ωB97M-V/SMD//B3LYP-D4 with no outer waters and a literature proton hydration energy run on formation of [Co(CH2N5)2(OH)(H2O)]⁻ from [Co(CH2N5)2(H2O)4] in aqueous solution with release of 2 H2O and one H⁺, ligand, in any protonation state: 5-aminotetrazolate (remark: this method missed its lab check; the method's mean absolute error on like measurements is 4.1 log units) finished: pKa at 25 °C = 7.8, standard Gibbs energy of reaction at 25 °C = 44.3 kJ/mol
DFT (PBEsol) run on RuAl [Pm-3m], randomly placed Zn atoms on Ru sites, 11.8 per 100 lattice sites, or 24% of the Ru sites finished: typical distance from Zn to the nearest Zn = 3.22 Å, typical distance from Zn to the nearest Ru = 2.83 Å, typical distance from Zn to the nearest Al = 2.59 Å, typical distance from Ru to the nearest Ru = 2.99 Å, typical distance from Ru to the nearest Al = 2.51 Å, typical distance from Al to the nearest Al = 2.84 Å
RPBE at r²SCAN's lattice run on w-AlN, B–Si complex (B_{Al}–Si_{Al}), C1-symmetric defect with net charge 0 finished: mean distance from B to 3 N neighbours (for the defect's B) = 1.588 Å, bond length Si-N (the shortest at the defect) = 1.698 Å
HSE06-D3(BJ)//r²SCAN+rVV10 run on adsorbate-free GaAs(110), neutral O atom on As's site, 1.35 nm² surface cell (remark: r2SCAN+rVV10 missed its lab check; includes a rearrangement of the surface) finished: segregation energy from the sixth atomic layer to the top atomic layer (negative if favourable) = -1.37 eV, segregation energy from the sixth atomic layer to the third atomic layer (negative if favourable) = -0.02 eV, segregation energy from the sixth atomic layer to the fourth atomic layer (negative if favourable) = -0.12 eV
r²SCAN + T-matrix run on corundum-type Ga2O3, Y on the Ga site (Y_{Ga}), electrically neutral (remark: not checked against measurements) finished: lowest resonant phonon-scattering frequency (sharp or broad, from the scattering phase shifts) = 3.2 THz
PBEsol ΔSCF on r²SCAN+rVV10 geometries run on amorphous InGaZnO4 with 6.9 OH groups/nm², Zr atom (in C12H33N4Zr; bonded to 4 N, and to 2 O of the surface) of reacted Zr(NEtMe)4 (turned into C12H33N4Zr (with H from the slab, on Ga and O)), 0.43 nm⁻² coverage (remark: its lab check passed, but had no case like this; one small patch, and a learned potential made the glass; the surface is metastable, as it has a lower form; its calibration, in a metal, may not carry over; other products may be lower; less sure for a transition metal in a compound) finished: core-level Zr 3d5/2 binding energy (from the vacuum level of the adsorbate-free surface, calibrated to one measured line) = 185.02 eV
ωB97M-V/SMD//B3LYP-D4 run on SiH(SiH3)(OH)-SiH3 + ClO⁻ reaction in water (Si–Si bond oxidation, silicon cluster model), single-step oxidation in 1 M etchant, 3 extra water molecules treated explicitly (remark: this method missed its lab check) finished: electronic energy of the reactant complex relative to the separated reactants = -45.2 kJ/mol, electronic energy of the transition state relative to the separated reactants (2 Si-O bonds form, Si-Si breaks and O-Cl breaks) = -30.2 kJ/mol, electronic energy of the product complex relative to the separated reactants = -567.3 kJ/mol
r²SCAN+rVV10 with HSE06 band edges run on MgZnSe2 [P-4m2], Ga on Mg's site, an ordered alloy (remark: a further charge may be stable; this method missed its lab check) finished: highest stable charge = 1 e, lowest stable charge = 0.00 e